DFT results

With B2GP-PLYP-D3(BJ)//ωB97X-D3(BJ), we obtain for the gas-phase reaction e + PtBr(CO) → Pt(CO) + Br⁺ + 2e (remark: not checked against measurements) a thermodynamic energy threshold E_thr at 0 K of 14.18 eV.
With r2SCAN with semicore states, we obtain for an O atom (bonded to 2 In and 2 Zn at 1.96 to 2.22 Å) in amorphous InGaZnO4 of low density (5.24 g/cm³) (defect-free, quenched sample 3) (remark: such values missed their lab check; a learned potential made the glass) a C_Q (e²qQ/h) of ¹⁷O of 2.78 MHz.
With PBE0-D3(BJ), we obtain for gaseous ZnPh2 a dipole moment of the molecule, μ of 0.00 D, an energy of the highest occupied molecular orbital of -7.22 eV, a calculated HOMO-LUMO energy gap of 6.44 eV, a ZPE of 474.9 kJ mol⁻¹, a S°(298 K) of 440 J/(mol K) and a harmonic wavenumber of the strongest infrared band of 722 cm^-1.
Calculations on CH3N(CH2)CCHN(CH2)CH2 on Ni-terminated delta-Ni2Si(100) (axes b < a < c) with r2SCAN+rVV10//rev-vdW-DF2 (remark: the same calculation in rev-vdW-DF2 missed its lab check) yield a ΔE_form with CH4, NH3 and H2 gases as the energy reference of 7.73 eV.
Calculations on an ordered monolayer of the alcohol C18H38O (R-OH → RO* + H*, R = octadecyl, H* on a surface anion) on pristine (0001) face of the α polymorph of Al2O3 with r2SCAN+rVV10 on rev-vdW-DF2 geometries (remark: not checked against measurements; a small difference, which magnifies errors) yield a reaction energy ΔE_r per molecule inserted into the monolayer (from 2.56 to 3.41 molecules/nm², negative if downhill) of -3.5 eV and a reaction energy ΔE_r per molecule inserted into the monolayer (from 3.41 to 5.11 molecules/nm², negative if downhill) of -2.6 eV.
With r2SCAN + Landauer transport, we obtain for Ti impurity at the hcp Ru (11-24)[1-100] symmetric tilt GB (substitutional at Ru site, 1.55 solute atoms/nm²) (remark: this method missed its lab check on pure metals' clean boundaries; may not be converged) a change in specific resistance relative to the clean grain boundary of -0.019 fΩ m², an AR of 0.723 fΩ m², an average reflection probability R of 56.1 % and a Landauer conductance per unit cross-sectional area of 0.7752 ×10¹⁵ S/m².
Calculations on a single W adatom on Al(111) (unreacted with the surface) with r2SCAN+rVV10 (remark: this method missed its lab check) yield an energy released on adsorbing a free atom from vacuum (positive if exothermic) of 3.65 eV.
Calculations on Al(C2H5)2I* on Al/Sc-terminated Al3Sc(111) with r2SCAN+rVV10//rev-vdW-DF2 (remark: the same calculation in rev-vdW-DF2 missed its lab check; an adsorbate has partly split; some starts fell apart, so it may be short-lived) yield a surface binding energy of the adsorbate, E_b (negative if bound) of -2.07 eV and an E_f (vs. Al(s), CH4(g), HI(g), H2(g)) of 0.03 eV.